DFT results

According to DFT (PBE), Ag2 Li1 [#227] has a lowest zone-center optical phonon frequency (negative if imaginary) of 20.68 cm⁻¹. According to DFT (r2SCAN), HfVO4 [P4/mmm] has a volumetric mass density of 8.323 g/cm^3, a mean NN distance of 2.099 Å, a lattice parameter along the a axis of 3.464 Å, a lattice parameter c of 4.878 Å and a mean V-site bond distance (CN = 8) of 2.089 Å.